{"formula": "the product complex of the gas-phase ligand exchange WOCl4 + Ga(CH3)3 → WO(CH3)Cl3 + Ga(CH3)2Cl", "case": "singlet", "xc": "ωB97X-D3(BJ)", "relative entropy at 298 K and 1 bar (vs. separated reactants) [J/(mol K)]": -173.5, "chlorine–gallium interatomic distance for the additional bond joining the reactants [Å]": 2.41, "Cl-Ga Mayer bond order (extra bond between the reactants)": 0.43, "q_Hirshfeld (first reactant fragment) [e]": -0.06}
{"formula": "amorphous indium-zinc oxide (1:5 In:Zn)", "case": "In atom (with a share of the trapped electrons; neighbours O at 2.12, 2.15 and 2.20 Å; nearest metal Zn at 2.73 Å; 4.56 Å from the defect) at interstitial H (charge -1; as a hydroxyl; nearest metals Zn at 2.4 Å, Zn at 2.6 Å, Zn at 2.7 Å, Zn at 2.9 Å and Zn at 3.0 Å)", "xc": "r2SCAN", "remark": "a learned potential made the glass; it may ionize in a larger cell; metals trap two of the electrons, and in HSE06 such forms are almost never as stable as charge +1", "change in atomic-sphere s occupancy Δns (same atom, with the defect minus without)": 0.17}
{"formula": "gas-phase reaction MoH2Cp2 + Si(OCH3)(OSiH3)3 → MoH(CH3O)Cp2 + SiH(OSiH3)3", "case": "second reactant: a molecular model of a methoxy group; surface modeled: silica", "xc": "r²SCAN-D4//ωB97X-D3(BJ)", "remark": "not checked against measurements", "ΔH‡ (298 K, singlet path, vs. separated reactants) [kJ mol⁻¹]": 169.9}
{"formula": "amorphous form of GaF3", "case": "reaction Ga(C2H5)* + F* + Zn(C2H5)2(g) → Ga(C2H5)2* + ZnF(C2H5)(g) at a top Ga atom (originally bonded to 5 F), A = 1.39 nm² per surface cell", "xc": "r²SCAN+rVV10", "remark": "not checked against measurements; a state may be metastable; one site of one small amorphous model", "ligand uptake energy (negative = exothermic) [eV]": 0.56}